DFT results

2H-tungsten diselenide, point defect In<sub>W</sub> | DD-RSH-CAM (remark: this method missed its lab check) | transition level ε(-/0) measured from the VBM: 0.62 eV | transition level ε(-/0) measured down from the CBM: 0.89 eV | transition level ε(2-/-) measured from the VBM: 1.14 eV | transition level ε(2-/-) measured down from the CBM: 0.37 eV
the reaction CCCHCHCHCHCHO* → CCCHCHCHCHCO* + H* on Cu(111) | r2SCAN+rVV10//rev-vdW-DF2 (remark: not checked against measurements) | reaction energy relative to isolated adsorbed species, without coadsorbate interactions: 0.84 eV
clean Si<sub>0.75</sub>Ge<sub>0.25</sub>(001)-(2×1) at the in-plane lattice constant of Si (−1.0% strain), reaction Si2H6(g) → Si2H5* + H* (dissociative adsorption) at the two atoms of one dimer (bare Ge and bare Ge), 2.36 nm² cell | transition-state theory on HSE06-D3(BJ)//r2SCAN+rVV10 (remark: r2SCAN+rVV10 missed its lab check on barriers; one random arrangement of the alloy) | log10 r (r in s⁻¹ per free site), from the gas phase at 1 Torr and 400 °C: 2.0 | log10 r (r in s⁻¹ per free site), from the gas phase at 1 Torr and 600 °C: 1.9 | log10 r (r in s⁻¹ per free site), from the gas phase at 1 Torr and 800 °C: 1.8 | log10 r (r in s⁻¹ per free site), from the gas phase at 1 Torr and 1000 °C: 1.8 | log10 of the rate constant in s⁻¹ from the adsorbed state at 400 °C: 7.6 | log10 of the rate constant in s⁻¹ from the adsorbed state at 600 °C: 8.6
SiO<sub>2</sub> on (111)-oriented Si, Si dangling bond (backed by three Si, a centre of the Pb family) (charge -1; 0.3 Å into the Si from the interface; nearest its centre are Si at 0.0 Å, Si at 2.4 Å and Si at 2.4 Å) in a stack | PBEsol on HSE06 geometries (remark: atoms' shifts narrowly missed their lab check; one small model of the interface) | defect-induced O 1s BE shift in the initial-state approximation (one atom, 3.9 Å from the defect center): -0.36 eV | defect-induced ΔE<sub>B</sub>(O 1s) (initial state, averaged over 2 atoms 4.0 Å from the defect center): -0.36 eV | defect-induced ΔE<sub>B</sub>(Si 2p) (initial state, averaged over 3 atoms 4.1 Å from the defect center): -0.40 eV
beta-gallia (C2/m), point defect N<sub>i</sub>, charge +2, spin 1/2, about C1 symmetry, nucleus: Ga with 3 O at 1.79 to 1.82 Å and 1 N at 1.98 Å, 1.98 Å from the atom with the most spin | r2SCAN on HSE06 geometries | ⁶⁹Ga quadrupolar coupling constant C<sub>Q</sub>: 56.0 MHz | Voronoi spin population of the atom: -0.002 electrons
diamond-cubic germanium (Fd-3m), vanadium interstitial defect, in the lowest form on its migration path | DD-r2SCAN (remark: the same calculation in r2SCAN missed its lab check) | Ω<sub>rel</sub> for q = +1 with E<sub>F</sub> at the valence-band maximum: 12.4 Å³ | relaxation volume for q = +1, E<sub>F</sub> at the CBM: 20.2 Å³
gaseous NiBr(NH2), name: amidobromonickel | ωB97M-V//ωB97X-D3(BJ) (remark: the singlet is spin-contaminated, so the true gap is probably about twice this) | electronic energy of the singlet state with respect to the triplet state: 0.52 eV
amorphous-phase InGaZnO<sub>4</sub>, O atom (bonded to 1 In, 2 Ga and 1 Zn; 2.71 Å from the defect) at an O vacancy (charge 0; the missing O was bonded to 3 In and 1 Ga; nearest metals Ga at 1.8 Å, In at 2.0 Å, In at 2.3 Å, In at 2.6 Å and Ga at 3.6 Å) | LAK on r2SCAN geometries (remark: such values missed their lab check; a learned potential made the glass; it may ionize in a larger cell) | ¹⁷O quadrupolar coupling constant C_Q: -1.92 MHz
the gas-phase ligand exchange SiHCl3 + BCl3 → SiCl4 + BHCl2 | PW6B95-D3(BJ)//ωB97X-D3(BJ) (remark: not checked against measurements) | singlet TS enthalpy relative to isolated reactants (T = 298 K): 108.7 kJ mol⁻¹
breaking of the Si-N bond in a cluster model of SiCN, Si(NH<sub>2</sub>)<sub>3</sub>-NHCH<sub>3</sub>, on reaction with F⁻ in the aqueous phase, 3 further explicit waters, etchant at 1 mol/L, associative path | PBE0-D3(BJ)/SMD//B3LYP-D4 (remark: this method missed its lab check) | complexation free energy at 25 °C (reactant complex minus separated reactants): 22.7 kJ mol⁻¹ | G(TS1) − G(separated reactants) for Si–F formation at 25 °C: 75.3 kJ mol⁻¹ | free energy of intermediate 1 (adduct) at 25 °C with respect to the separated reactants: 52.2 kJ mol⁻¹ | Gibbs energy ΔG of the 2nd intermediate (addition complex) relative to the infinitely separated reactants at 25 °C: 34.5 kJ mol⁻¹ | ΔG‡ for Si-N bond cleavage via TS3 measured from the separated reactants at 25 °C: 57.3 kJ mol⁻¹ | relative Gibbs energy of the post-reaction complex (25 °C, separated reactants as zero): 4.2 kJ mol⁻¹
aqueous cleavage of the Si-O bond of Si(OH)3-OH by HF with HCl, 3 further explicit waters, etchant at 1 mol/L, its parts already together, an alternative to the lowest path found, associative path | PBE0-D3(BJ)/SMD//B3LYP-D4 (remark: this method missed its lab check) | Gibbs energy of activation at 25 °C taken as the largest increase from the reactants or any preceding minimum: 64.9 kJ mol⁻¹
SnO2 (P42/mnm) with Br on 3.12% of the O sites (1.7×10²¹ cm⁻³), periodic array of neutral dopants, at the undoped r2SCAN lattice, site symmetry m, no spin-orbit coupling | r2SCAN (remark: not checked against measurements; another form is close in energy, and other methods may prefer it) | doped-to-undoped band velocity ratio at the Fermi surface, corrected for supercell band folding: 0.96 | unfolded spectral weight at the Fermi wave vector k<sub>F</sub>: 93 % | proportion of the band's wavefunction weight on Br sites at E = E<sub>F</sub>: 2.2 % | percentage contribution of the replaced atom to the undoped band at the Fermi level: 1.5 %
CF<sub>2</sub> adsorbed on a-Si<sub>2</sub>N<sub>2</sub>O (1.7 NH<sub>2</sub> nm⁻², 3.4 OH nm⁻², 3.4 NH nm⁻²), coverage 0.85 per nm², intact | r2SCAN+rVV10 (remark: one small patch, and a learned potential made the glass; the surface is metastable, as it has a lower form; at best metastable, as a reacted form is lower in r2SCAN+rVV10) | sum of the net atomic Bader charges over the adsorbate: -0.29 e | vacuum energy level shift on adsorption: 0.57 eV
Ir(111)-(2×2) with 0.25 ML of O in fcc sites, C atom (in C2H5Ga; bonded to 2 H, C and Ga) of reacted GaEt3 (split into C2H5Ga (on Ir and O), C2H5 (on O) and C2H5 (on Ir)), coverage 0.98 per nm² | RPBE ΔSCF on r2SCAN+rVV10 geometries (remark: not checked against measurements; other products may be lower) | core-level C 1s binding-energy shift (relative to C bonded to 2 H, C and Ga in gaseous GaEt3, after adding the adsorbate-free surface's work function): -0.39 eV
C (Fd-3m), Sn on C's site next to interstitial H, charge +1, atom: C with 1 H at 1.03 Å, 3 C at 1.55 Å and 1 Sn at 1.95 Å, 1.0 Å from the defect | PBEsol ΔSCF on r2SCAN geometries (remark: such values missed their lab check; it made C-H's shift too negative) | C 1s core-level binding energy shift from the defect-free crystal: 0.60 eV
gaseous Zn(OEt)⁺, singlet, cation of: ethoxozinc | ωB97X-D3(BJ) (remark: the ion is at best metastable) | E<sub>ZPE</sub>: 1.883 eV